DFT results

Within HSE06 ΔSCF on r2SCAN geometries, Zr on Hf's site next to interstitial H in monoclinic HfO2 (P21/c) (charge -1, atom: Hf with 1 H at 2.00 Å and 7 O at 2.05 to 2.30 Å, 2.0 Å from the defect) (remark: such values missed their lab check, which had only other elements; the frozen core may make Hf's shifts 10 to 20% too large) is found to have a core-level Hf 4f binding-energy shift (relative to the perfect crystal) of -0.55 eV. Sb on the Hf site in hafnon (HfSiO4) (charge +1, atom: Hf with 8 O at 2.10 to 2.31 Å, 3.6 Å from the defect) was studied in r2SCAN ΔSCF (remark: such values missed their lab check, which had only other elements; the frozen core may make Hf's shifts 10 to 20% too large), where its core-level Hf 4f binding-energy shift (relative to the perfect crystal) equals 0.28 eV, its initial-state part of the Hf 4f shift (relative to the perfect crystal) equals 0.28 eV and its final-state (screening) part of the Hf 4f shift (relative to the perfect crystal) equals 0.00 eV. A Hf atom (bonded to 6 O at 1.99 to 2.15 Å; 4.2 Å into the amorphous HfO2 from the SiO2/HfO2 interface nearest the channel's upper face) in a stack of HfO2/SiO2 on Si(001) (model 2) was studied in HSE06 ΔSCF (remark: atoms' shifts narrowly missed their lab check; one small model of the interface; a final state kept from drawing electrons into an empty level; the frozen core made Hf's shifts 21% too large in test molecules), where its core-level Hf 4f binding-energy shift (relative to the mean line inside the amorphous HfO2) equals -0.26 eV. Within PBEsol ΔSCF on HSE06+D3(BJ) geometries, a Hf atom (bonded to 6 O at 1.92 to 2.42 Å; 5.7 Å into the amorphous HfO2 from the interface) in a stack of amorphous HfO2 on monolayer MoS2 (remark: atoms' shifts narrowly missed their lab check; one small model of the interface; the frozen core made Hf's shifts 21% too large in test molecules) is found to have a core-level Hf 4f binding-energy shift (relative to the mean line inside the amorphous HfO2) of -0.27 eV, an initial-state part of the Hf 4f shift (relative to the mean line inside the amorphous HfO2) of -0.33 eV and a final-state (screening) part of the Hf 4f shift (relative to the mean line inside the amorphous HfO2) of 0.06 eV. Within PBEsol ΔSCF on HSE06 geometries, a Hf atom (bonded to 8 O at 2.10 to 2.35 Å; 4.4 Å into the amorphous HfO2 from the interface) in a stack of a-HfO2 on a-In2O3 (remark: atoms' shifts narrowly missed their lab check; one small model of the interface; the frozen core made Hf's shifts 21% too large in test molecules) is found to have a core-level Hf 4f binding-energy shift (relative to the mean line inside the amorphous HfO2) of 0.09 eV, an initial-state part of the Hf 4f shift (relative to the mean line inside the amorphous HfO2) of 0.18 eV and a final-state (screening) part of the Hf 4f shift (relative to the mean line inside the amorphous HfO2) of -0.09 eV. Within PBEsol ΔSCF on HSE06 geometries, a Hf atom (bonded to 6 O at 1.99 to 2.30 Å and 1 Hf at 3.52 Å; 2.1 Å from the defect's centre; 4.0 Å into the orthorhombic Hf0.5Zr0.5O2 from the interface) at an O vacancy (charge -2; 5.7 Å into the orthorhombic Hf0.5Zr0.5O2 from the interface) in a stack of layer of (100)-oriented o-Hf0.5Zr0.5O2 with an amorphous SiO2 underlayer (remark: atoms' shifts narrowly missed their lab check; one small model of the interface; the alloy is an ordered stand-in; the frozen core made Hf's shifts 21% too large in test molecules) is found to have a core-level Hf 4f binding-energy shift (relative to the mean line inside the orthorhombic Hf0.5Zr0.5O2 without the defect) of -1.29 eV, an initial-state part of the Hf 4f shift (relative to the mean line inside the orthorhombic Hf0.5Zr0.5O2 without the defect) of -0.76 eV and a final-state (screening) part of the Hf 4f shift (relative to the mean line inside the orthorhombic Hf0.5Zr0.5O2 without the defect) of -0.53 eV. A Hf atom (bonded to 7 O at 2.06 to 2.30 Å; 5.7 Å into the amorphous HfO2 from the interface) in a stack of a-HfO2 on a-InGa3Zn2O8 was studied in HSE06 ΔSCF (remark: atoms' shifts narrowly missed their lab check; one small model of the interface; the frozen core made Hf's shifts 21% too large in test molecules), where its core-level Hf 4f binding-energy shift (relative to the mean line inside the amorphous HfO2) equals 0.15 eV. Within r2SCAN ΔSCF on HSE06 geometries, a Hf atom (bonded to 5 O at 1.96 to 2.24 Å; 2.1 Å from the defect's centre; 0.6 Å into the amorphous HfO2 from the interface) at an O vacancy with added NH (charge +4; 0.4 Å into the amorphous InGaZn4O7 from the interface) in a stack of a-HfO2 on a-InGaZn4O7 (remark: atoms' shifts narrowly missed their lab check; one small model of the interface; includes a wider rearrangement of the stack; atoms move off their sites; the passivant doesn't stay bonded at the defect; the frozen core made Hf's shifts 21% too large in test molecules) is found to have a core-level Hf 4f binding-energy shift (relative to the same atom without the defect) of 0.38 eV.